Calculated properties

With HSE06 ΔSCF on r²SCAN geometries, we obtain for the Al_Si-Va_O complex in hafnon (hafnium orthosilicate) (charge +1, atom: Al with 4 O at 1.71 to 1.99 Å, part of the defect) (remark: such values missed their lab check, which had only other elements) an Al 2p core-level shift with respect to Al_Si in the -1 charge state of 1.48 eV.
Calculations on the surface reaction SiF2I2_ads → SiF2I_ads + I_ads on CoSi2(110), Co/Si termination with RPBE//rev-vdW-DF2 yield a TS energy vs. gas-phase reactant of 0.36 eV.
Calculations on the reaction Si2Cl6* → 2 SiCl3* on Mo/Si-terminated tetragonal MoSi2(110) with optB88-vdW//rev-vdW-DF2 (remark: the same calculation in rev-vdW-DF2 missed its lab check; the barrier may be too low, as DFT didn't follow the whole path; it probably has a faster way to split) yield a forward barrier Ea,fwd, referenced to the adsorbed reactant of 0.25 eV and a TS energy vs. gas-phase reactant of -1.86 eV.
With optB88-vdW//rev-vdW-DF2, we obtain for the reaction Al(CH3CH(CH2)CH3)3* → Al(CH3CH(CH2)CH3)2* + CH3CH(CH2)CH3* on Al-terminated RuAl(100) precovered with 1.9 (EtCp) per nm² (1.61 nm² surface supercell) (remark: the same calculation in rev-vdW-DF2 missed its lab check on clean surfaces' barriers; the layer rearranges into a lower form than its reference; counts from the reactant's rearranged layer; the top may be too high, as its layer is in a higher form than the reactant's; the search may have missed a lower arrangement of the layer) a forward barrier Ea,fwd, referenced to the adsorbed reactant of 0.68 eV.